## hafnium oxide (R-3), temperature: 600, bands: hse06, doping: 21
Boltzmann transport at a constant relaxation time (r2SCAN's bands fitted to HSE06's, with spin-orbit coupling) results
S (n-type, 10²¹ cm⁻³, 600 K, constant τ): -233 μV K⁻¹
conductivity mass for n-type doping of 10²¹ cm⁻³ at 600 K: 8.24 mₑ
complexity factor N_v*K* for n-type doping of 10²¹ carriers/cm³ at 600 K: 0.7
peak thermoelectric power factor (PF) for electrons at 600 K with a constant relaxation time of 10 fs: 18.5 μW/(cm K²)
n-type PF_max (best axis, 600 K, τ = 10 fs): 20.7 μW/(cm K²)
peak σS² along the most favorable axis relative to σS² along the least favorable axis at equal n-type doping (600 K): 1.5

## CuNaO (Cmme), temperature: 600, bands: hse06, doping: 21
Boltzmann transport at a constant relaxation time (r2SCAN's bands fitted to HSE06's, with spin-orbit coupling) results
S (n-type, 10²¹ cm⁻³, 600 K, constant τ): -59 μV K⁻¹
conductivity mass for n-type doping of 10²¹ cm⁻³ at 600 K: 0.88 mₑ
complexity factor N_v*K* for n-type doping of 10²¹ carriers/cm³ at 600 K: 1.2
peak thermoelectric power factor (PF) for electrons at 600 K with a constant relaxation time of 10 fs: 16.3 μW/(cm K²)
n-type PF_max (best axis, 600 K, τ = 10 fs): 29.0 μW/(cm K²)
peak σS² along the most favorable axis relative to σS² along the least favorable axis at equal n-type doping (600 K): 3.6

## KSbSe6Sn2 (P-31m), temperature: 600, bands: hse06, doping: 21
Boltzmann transport at a constant relaxation time (r2SCAN's bands fitted to HSE06's, with spin-orbit coupling) results
S (n-type, 10²¹ cm⁻³, 600 K, constant τ): -98 μV K⁻¹
conductivity mass for n-type doping of 10²¹ cm⁻³ at 600 K: 0.65 mₑ
complexity factor N_v*K* for n-type doping of 10²¹ carriers/cm³ at 600 K: 4.5
peak thermoelectric power factor (PF) for electrons at 600 K with a constant relaxation time of 10 fs: 51.7 μW/(cm K²)
n-type PF_max (best axis, 600 K, τ = 10 fs): 76.9 μW/(cm K²)
peak σS² along the most favorable axis relative to σS² along the least favorable axis at equal n-type doping (600 K): 54.3

## cubic nickel diphosphide (Pa-3), temperature: 600, bands: hse06, doping: 21
Boltzmann transport at a constant relaxation time (r2SCAN's bands fitted to HSE06's, with spin-orbit coupling) results
S (n-type, 10²¹ cm⁻³, 600 K, constant τ): -83 μV K⁻¹
conductivity mass for n-type doping of 10²¹ cm⁻³ at 600 K: 0.70 mₑ
complexity factor N_v*K* for n-type doping of 10²¹ carriers/cm³ at 600 K: 3.1
Seebeck coefficient at 600 K and a hole concentration of 10²¹ cm⁻³ in the constant relaxation time approximation: 96 μV K⁻¹
inertial (conductivity) effective mass at 10²¹ holes/cm³ and 600 K: 0.29 mₑ
complexity factor N_v*K* for p-type doping of 10²¹ carriers/cm³ at 600 K: 14.7

## KSbSe2 (C2/c), temperature: 600, bands: hse06, doping: 21
Boltzmann transport at a constant relaxation time (r2SCAN's bands fitted to HSE06's, with spin-orbit coupling) results
S (n-type, 10²¹ cm⁻³, 600 K, constant τ): -99 μV K⁻¹
conductivity mass for n-type doping of 10²¹ cm⁻³ at 600 K: 0.70 mₑ
complexity factor N_v*K* for n-type doping of 10²¹ carriers/cm³ at 600 K: 4.1
peak thermoelectric power factor (PF) for electrons at 600 K with a constant relaxation time of 10 fs: 40.4 μW/(cm K²)
n-type PF_max (best axis, 600 K, τ = 10 fs): 60.2 μW/(cm K²)
peak σS² along the most favorable axis relative to σS² along the least favorable axis at equal n-type doping (600 K): 31.4

## K2Sb2Se6Zr (C2/m), temperature: 600, bands: hse06, doping: 21
Boltzmann transport at a constant relaxation time (r2SCAN's bands fitted to HSE06's, with spin-orbit coupling) results
S (n-type, 10²¹ cm⁻³, 600 K, constant τ): -134 μV K⁻¹
conductivity mass for n-type doping of 10²¹ cm⁻³ at 600 K: 1.88 mₑ
complexity factor N_v*K* for n-type doping of 10²¹ carriers/cm³ at 600 K: 1.6
peak thermoelectric power factor (PF) for electrons at 600 K with a constant relaxation time of 10 fs: 32.0 μW/(cm K²)
n-type PF_max (best axis, 600 K, τ = 10 fs): 48.8 μW/(cm K²)
peak σS² along the most favorable axis relative to σS² along the least favorable axis at equal n-type doping (600 K): 31.4

## titanium trisulfide (P2_1/m), temperature: 600, bands: hse06, doping: 21
Boltzmann transport at a constant relaxation time (r2SCAN's bands fitted to HSE06's, with spin-orbit coupling) results
S (n-type, 10²¹ cm⁻³, 600 K, constant τ): -71 μV K⁻¹
conductivity mass for n-type doping of 10²¹ cm⁻³ at 600 K: 1.11 mₑ
complexity factor N_v*K* for n-type doping of 10²¹ carriers/cm³ at 600 K: 1.1
peak thermoelectric power factor (PF) for electrons at 600 K with a constant relaxation time of 10 fs: 15.6 μW/(cm K²)
n-type PF_max (best axis, 600 K, τ = 10 fs): 40.5 μW/(cm K²)
peak σS² along the most favorable axis relative to σS² along the least favorable axis at equal n-type doping (600 K): 44.7

## PbRaSr2Te4 (Pmmm), temperature: 600, bands: hse06, doping: 21
Boltzmann transport at a constant relaxation time (r2SCAN's bands fitted to HSE06's, with spin-orbit coupling) results
S (n-type, 10²¹ cm⁻³, 600 K, constant τ): -33 μV K⁻¹
conductivity mass for n-type doping of 10²¹ cm⁻³ at 600 K: 0.37 mₑ
complexity factor N_v*K* for n-type doping of 10²¹ carriers/cm³ at 600 K: 1.8
peak thermoelectric power factor (PF) for electrons at 600 K with a constant relaxation time of 10 fs: 44.7 μW/(cm K²)
n-type PF_max (best axis, 600 K, τ = 10 fs): 128.1 μW/(cm K²)
peak σS² along the most favorable axis relative to σS² along the least favorable axis at equal n-type doping (600 K): 80.6

## TiSe3 (P21/m)
Boltzmann transport at a constant relaxation time (r2SCAN's bands fitted to HSE06's, with spin-orbit coupling) results
S (n-type, 10²¹ cm⁻³, 600 K, constant τ): -112 μV K⁻¹
inertial (conductivity) effective mass at 10²¹ holes/cm³ and 600 K: 0.93 mₑ
Seebeck coefficient at 600 K and a hole concentration of 10²¹ cm⁻³ in the constant relaxation time approximation: 75 μV K⁻¹
peak σS² along the most favorable axis relative to σS² along the least favorable axis at equal n-type doping (600 K): 63.5
best-to-worst-axis S²σ ratio at 600 K, at the hole concentration that maximizes the best-axis S²σ: 49.3
complexity factor N_v*K* for n-type doping of 10²¹ carriers/cm³ at 600 K: 10.2

## CaCl2-type platinum dioxide, temperature: 600, doping: 21
a constant relaxation time in r2SCAN with spin-orbit coupling results
S (n-type, 10²¹ cm⁻³, 600 K, constant τ): -238 μV K⁻¹
Seebeck coefficient at 600 K and a hole concentration of 10²¹ cm⁻³ in the constant relaxation time approximation: 226 μV K⁻¹

## Ga2NaTe4Tl (P4/mcc), temperature: 600, bands: hse06, doping: 21
Boltzmann transport at a constant relaxation time (r2SCAN's bands fitted to HSE06's, with spin-orbit coupling) results
S (n-type, 10²¹ cm⁻³, 600 K, constant τ): -46 μV K⁻¹
conductivity mass for n-type doping of 10²¹ cm⁻³ at 600 K: 0.61 mₑ
complexity factor N_v*K* for n-type doping of 10²¹ carriers/cm³ at 600 K: 1.4
peak thermoelectric power factor (PF) for electrons at 600 K with a constant relaxation time of 10 fs: 17.3 μW/(cm K²)
n-type PF_max (best axis, 600 K, τ = 10 fs): 26.2 μW/(cm K²)
peak σS² along the most favorable axis relative to σS² along the least favorable axis at equal n-type doping (600 K): 2.0

## AgCa2H6Re (Fm-3m), temperature: 600, bands: hse06, doping: 21
Boltzmann transport at a constant relaxation time (r2SCAN's bands fitted to HSE06's, without spin-orbit coupling) results
S (n-type, 10²¹ cm⁻³, 600 K, constant τ): -82 μV K⁻¹
conductivity mass for n-type doping of 10²¹ cm⁻³ at 600 K: 0.75 mₑ
complexity factor N_v*K* for n-type doping of 10²¹ carriers/cm³ at 600 K: 2.6
peak thermoelectric power factor (PF) for electrons at 600 K with a constant relaxation time of 10 fs: 28.4 μW/(cm K²)
n-type PF_max (best axis, 600 K, τ = 10 fs): 28.4 μW/(cm K²)
peak σS² along the most favorable axis relative to σS² along the least favorable axis at equal n-type doping (600 K): 1.0

## Hf2KS6Sb (P-31m), temperature: 600, bands: hse06, doping: 21
Boltzmann transport at a constant relaxation time (r2SCAN's bands fitted to HSE06's, with spin-orbit coupling) results
S (n-type, 10²¹ cm⁻³, 600 K, constant τ): -166 μV K⁻¹
conductivity mass for n-type doping of 10²¹ cm⁻³ at 600 K: 2.28 mₑ
complexity factor N_v*K* for n-type doping of 10²¹ carriers/cm³ at 600 K: 1.9
peak thermoelectric power factor (PF) for electrons at 600 K with a constant relaxation time of 10 fs: 34.1 μW/(cm K²)
n-type PF_max (best axis, 600 K, τ = 10 fs): 50.9 μW/(cm K²)
peak σS² along the most favorable axis relative to σS² along the least favorable axis at equal n-type doping (600 K): 47.0

## K3SbSe3 (P2_13), temperature: 600, bands: hse06, doping: 21
Boltzmann transport at a constant relaxation time (r2SCAN's bands fitted to HSE06's, with spin-orbit coupling) results
S (n-type, 10²¹ cm⁻³, 600 K, constant τ): -162 μV K⁻¹
conductivity mass for n-type doping of 10²¹ cm⁻³ at 600 K: 5.42 mₑ
complexity factor N_v*K* for n-type doping of 10²¹ carriers/cm³ at 600 K: 0.5
peak thermoelectric power factor (PF) for electrons at 600 K with a constant relaxation time of 10 fs: 14.0 μW/(cm K²)
n-type PF_max (best axis, 600 K, τ = 10 fs): 14.0 μW/(cm K²)
peak σS² along the most favorable axis relative to σS² along the least favorable axis at equal n-type doping (600 K): 1.0

## AuCl3Cs3Rb (Pm-3m), temperature: 600, bands: hse06, doping: 21
Boltzmann transport at a constant relaxation time (r2SCAN's bands fitted to HSE06's, without spin-orbit coupling) results
S (n-type, 10²¹ cm⁻³, 600 K, constant τ): -142 μV K⁻¹
conductivity mass for n-type doping of 10²¹ cm⁻³ at 600 K: 0.78 mₑ
complexity factor N_v*K* for n-type doping of 10²¹ carriers/cm³ at 600 K: 6.9
peak thermoelectric power factor (PF) for electrons at 600 K with a constant relaxation time of 10 fs: 73.2 μW/(cm K²)
n-type PF_max (best axis, 600 K, τ = 10 fs): 73.2 μW/(cm K²)
peak σS² along the most favorable axis relative to σS² along the least favorable axis at equal n-type doping (600 K): 1.0

## Ca2FeH6Pd (Fm-3m), temperature: 600, bands: hse06, doping: 21
Boltzmann transport at a constant relaxation time (r2SCAN's bands fitted to HSE06's, with spin-orbit coupling) results
S (n-type, 10²¹ cm⁻³, 600 K, constant τ): -121 μV K⁻¹
conductivity mass for n-type doping of 10²¹ cm⁻³ at 600 K: 1.11 mₑ
complexity factor N_v*K* for n-type doping of 10²¹ carriers/cm³ at 600 K: 2.9
peak thermoelectric power factor (PF) for electrons at 600 K with a constant relaxation time of 10 fs: 37.8 μW/(cm K²)
n-type PF_max (best axis, 600 K, τ = 10 fs): 37.8 μW/(cm K²)
peak σS² along the most favorable axis relative to σS² along the least favorable axis at equal n-type doping (600 K): 1.0

## rhombohedral germanium telluride
Boltzmann transport at a constant relaxation time (r2SCAN's bands fitted to HSE06's, with spin-orbit coupling) results
S (n-type, 10²¹ cm⁻³, 600 K, constant τ): -124 μV K⁻¹
inertial (conductivity) effective mass at 10²¹ holes/cm³ and 600 K: 0.24 mₑ
Seebeck coefficient at 600 K and a hole concentration of 10²¹ cm⁻³ in the constant relaxation time approximation: 67 μV K⁻¹
peak σS² along the most favorable axis relative to σS² along the least favorable axis at equal n-type doping (600 K): 1.2
best-to-worst-axis S²σ ratio at 600 K, at the hole concentration that maximizes the best-axis S²σ: 2.2
complexity factor N_v*K* for n-type doping of 10²¹ carriers/cm³ at 600 K: 29.6

## delafossite copper aluminum oxide (R-3m), temperature: 600, bands: hse06, doping: 21
Boltzmann transport at a constant relaxation time (r2SCAN's bands fitted to HSE06's, with spin-orbit coupling) results
S (n-type, 10²¹ cm⁻³, 600 K, constant τ): -110 μV K⁻¹
conductivity mass for n-type doping of 10²¹ cm⁻³ at 600 K: 0.86 mₑ
complexity factor N_v*K* for n-type doping of 10²¹ carriers/cm³ at 600 K: 3.6
peak thermoelectric power factor (PF) for electrons at 600 K with a constant relaxation time of 10 fs: 39.6 μW/(cm K²)
n-type PF_max (best axis, 600 K, τ = 10 fs): 40.3 μW/(cm K²)
peak σS² along the most favorable axis relative to σS² along the least favorable axis at equal n-type doping (600 K): 1.6

## KSbSe6Zr2 (P-31m), temperature: 600, bands: hse06, doping: 21
Boltzmann transport at a constant relaxation time (r2SCAN's bands fitted to HSE06's, with spin-orbit coupling) results
S (n-type, 10²¹ cm⁻³, 600 K, constant τ): -215 μV K⁻¹
conductivity mass for n-type doping of 10²¹ cm⁻³ at 600 K: 5.14 mₑ
complexity factor N_v*K* for n-type doping of 10²¹ carriers/cm³ at 600 K: 1.1
peak thermoelectric power factor (PF) for electrons at 600 K with a constant relaxation time of 10 fs: 25.3 μW/(cm K²)
n-type PF_max (best axis, 600 K, τ = 10 fs): 37.1 μW/(cm K²)
peak σS² along the most favorable axis relative to σS² along the least favorable axis at equal n-type doping (600 K): 16.5

## AgCu3O2 (R-3m), temperature: 600, bands: hse06, doping: 21
Boltzmann transport at a constant relaxation time (r2SCAN's bands fitted to HSE06's, with spin-orbit coupling) results
S (n-type, 10²¹ cm⁻³, 600 K, constant τ): -63 μV K⁻¹
conductivity mass for n-type doping of 10²¹ cm⁻³ at 600 K: 1.04 mₑ
complexity factor N_v*K* for n-type doping of 10²¹ carriers/cm³ at 600 K: 1.1
peak thermoelectric power factor (PF) for electrons at 600 K with a constant relaxation time of 10 fs: 16.1 μW/(cm K²)
n-type PF_max (best axis, 600 K, τ = 10 fs): 20.5 μW/(cm K²)
peak σS² along the most favorable axis relative to σS² along the least favorable axis at equal n-type doping (600 K): 1.5

## Ti3Nb3SbTe13 (R3m), temperature: 600, bands: hse06, doping: 21
Boltzmann transport at a constant relaxation time (r2SCAN's bands fitted to HSE06's, with spin-orbit coupling) results
S (n-type, 10²¹ cm⁻³, 600 K, constant τ): -70 μV K⁻¹
conductivity mass for n-type doping of 10²¹ cm⁻³ at 600 K: 1.27 mₑ
complexity factor N_v*K* for n-type doping of 10²¹ carriers/cm³ at 600 K: 0.9
peak thermoelectric power factor (PF) for electrons at 600 K with a constant relaxation time of 10 fs: 22.6 μW/(cm K²)
n-type PF_max (best axis, 600 K, τ = 10 fs): 28.0 μW/(cm K²)
peak σS² along the most favorable axis relative to σS² along the least favorable axis at equal n-type doping (600 K): 1.4

## CsScTe2 (R-3m), temperature: 600, bands: hse06, doping: 21
Boltzmann transport at a constant relaxation time (r2SCAN's bands fitted to HSE06's, with spin-orbit coupling) results
S (n-type, 10²¹ cm⁻³, 600 K, constant τ): -87 μV K⁻¹
conductivity mass for n-type doping of 10²¹ cm⁻³ at 600 K: 0.67 mₑ
complexity factor N_v*K* for n-type doping of 10²¹ carriers/cm³ at 600 K: 3.4
peak thermoelectric power factor (PF) for electrons at 600 K with a constant relaxation time of 10 fs: 34.8 μW/(cm K²)
n-type PF_max (best axis, 600 K, τ = 10 fs): 45.2 μW/(cm K²)
peak σS² along the most favorable axis relative to σS² along the least favorable axis at equal n-type doping (600 K): 3.8

## lithium nitride (Fm-3m), temperature: 600, bands: hse06, doping: 21
Boltzmann transport at a constant relaxation time (r2SCAN's bands fitted to HSE06's, with spin-orbit coupling) results
S (n-type, 10²¹ cm⁻³, 600 K, constant τ): -88 μV K⁻¹
conductivity mass for n-type doping of 10²¹ cm⁻³ at 600 K: 0.77 mₑ
complexity factor N_v*K* for n-type doping of 10²¹ carriers/cm³ at 600 K: 2.8
peak thermoelectric power factor (PF) for electrons at 600 K with a constant relaxation time of 10 fs: 30.3 μW/(cm K²)
n-type PF_max (best axis, 600 K, τ = 10 fs): 30.3 μW/(cm K²)
peak σS² along the most favorable axis relative to σS² along the least favorable axis at equal n-type doping (600 K): 1.0

## hexagonal strontium nickelate (P6_3/mmc), temperature: 600, bands: hse06, doping: 21
Boltzmann transport at a constant relaxation time (r2SCAN's bands fitted to HSE06's, with spin-orbit coupling) results
S (n-type, 10²¹ cm⁻³, 600 K, constant τ): -191 μV K⁻¹
conductivity mass for n-type doping of 10²¹ cm⁻³ at 600 K: 2.18 mₑ
complexity factor N_v*K* for n-type doping of 10²¹ carriers/cm³ at 600 K: 2.9
peak thermoelectric power factor (PF) for electrons at 600 K with a constant relaxation time of 10 fs: 46.9 μW/(cm K²)
n-type PF_max (best axis, 600 K, τ = 10 fs): 75.9 μW/(cm K²)
peak σS² along the most favorable axis relative to σS² along the least favorable axis at equal n-type doping (600 K): 2.3

## K3SbTe3 (P2_13), temperature: 600, bands: hse06, doping: 21
Boltzmann transport at a constant relaxation time (r2SCAN's bands fitted to HSE06's, with spin-orbit coupling) results
S (n-type, 10²¹ cm⁻³, 600 K, constant τ): -121 μV K⁻¹
conductivity mass for n-type doping of 10²¹ cm⁻³ at 600 K: 10.34 mₑ
complexity factor N_v*K* for n-type doping of 10²¹ carriers/cm³ at 600 K: 0.1
peak thermoelectric power factor (PF) for electrons at 600 K with a constant relaxation time of 10 fs: 5.3 μW/(cm K²)
n-type PF_max (best axis, 600 K, τ = 10 fs): 5.3 μW/(cm K²)
peak σS² along the most favorable axis relative to σS² along the least favorable axis at equal n-type doping (600 K): 1.0